Computed values

According to SCAN, Ta2MoO8 in Cmm2 has an atomic volume of 14 Å^3/atom.
According to rev-vdW-DF2, HgSiS in P3m1 has a heat of formation of -0.1 eV per atom.
At the r²SCAN level, MgZr4Co5 in P4/mmm shows a calculated energy gap of 0.0 eV.
According to HSE, ordered Sr0.5Ca0.5Ti2O5 in P1 has an atomic volume of 13 Å^3/atom.
According to SevenNet-0 (machine-learned potential), LaNi4Ga2Al in R-3m has an isotropic shear modulus μ (Hill approximation) of 22.07 GPa, a Young's modulus (Voigt–Reuss–Hill average) of 61.96 GPa, a stiffness matrix element C11 of 153.2 GPa, a stiffness matrix element C12 of 106.4 GPa, a stiffness matrix element C13 of 79.31 GPa and a stiffness matrix element C33 of 138.5 GPa.
According to HSE, ordered Sc0.6Al0.4N in I-4m2 has a calculated minimum vertical band gap of 3.297 eV.
At the PET-OMat-S (machine-learned potential) level, InGeP in R3m (remark: without LO-TO splitting) shows a top zone-centre optical mode of 291 1/cm.
According to GGA-PBEsol, CaNi2As2 in P4/nmm (-1.5% equibiaxial strain in (001)) has an atomic volume of 16 Å^3/atom.
At the r²SCAN level, ordered GeSe0.25Te0.75 in Cm shows a hole effective mass (harmonic mean over directions) of 0.212 m_e.
At the optB86b-vdW level, Zr3In2Ga in P4/mmm (uniaxial strain ε = -2.25% along [100]) shows an average DOS within approximately ±0.2 eV of the Fermi level of 0.758 states/eV per atom.
According to r²SCAN, FeRh4ZnIn2 in P4/mmm has a heat of formation of -0.4 eV per atom.
According to r²SCAN, Ba2CdN2 in I4/mmm has an atomic volume of 24 Å^3/atom.
According to HSE, BaHfAsPO8 in Cm (+1.6% equibiaxial strain in (100)) has an a-axis lattice constant of 8.543 angstrom, a unit-cell parameter b of 5.517 angstrom, a c of 8.059 angstrom, a density of 4.809 g cm⁻³, a mean NN distance of 1.733 angstrom and a min. P–1NN distance of 1.507 angstrom.
At the DFT-LDA level, MgPb4S5 in R-3m (-1.5% uniaxial strain along [11-20]) shows a calculated energy gap of 0.2 eV.
At the HSE level, CaMn7O12 in Im-3 (remark: not the ground state) shows a largest on-site spin moment of 3.881 μB.
At the GGA-PBEsol level, Ba5Sn in P4/mmm (at the lattice parameters of Ba5Ga) shows a calculated energy gap of 0.0 eV.
At the r²SCAN level, NaTlAs in C2/m shows an avg. NN distance at the Tl site (4 neighbors) of 3.076 angstrom.
According to r²SCAN+D3(BJ), HfZrPtS6 in P3m1 (remark: doubtful: it includes the strain energy of another functional's geometry) has a heat of formation of -1.4 eV per atom.
At the HSE level, AuNi3Sn3 in Cm shows an average DOS within approximately ±0.2 eV of the Fermi level of 0.316 states/eV per atom.
At the DFT-LDA level, Ag4CuBr5 in R3m shows a heat of formation of -0.5 eV per atom.
According to HSE, YbCl2 in Pnnm (remark: 4f levels left out) has a calculated minimum vertical band gap of 6.922 eV, an isotropic shear modulus μ (Hill approximation) of 13.80 GPa, a Young's modulus (Voigt–Reuss–Hill average) of 34.75 GPa, a Poisson's ratio (Voigt–Reuss–Hill average) of 0.259, a longitudinal wave velocity of the polycrystalline aggregate of 2.945 km/s and an aggregate shear-wave velocity V_S of 1.678 km/s.
At the SCAN level, ordered BaTe0.75S0.25 in Pm-3m shows a calculated minimum vertical band gap of 2.057 eV.
According to r²SCAN, Y3AgPd2Si2Ge in Amm2 (uniaxial strain ε = +2% along [100]) has a distance from Ag to its farthest first-shell neighbor of 3.279 angstrom and a mean transverse normal strain of -0.817 %.
At the PET-OMAD-S (machine-learned potential) level, CuBSSe in Cc (-0.8% equibiaxial strain in (100)) shows an elastic strain energy of 1.407 meV atom⁻¹ and a direction-averaged in-plane stress σ_ip (positive for tension) of -1.844 GPa.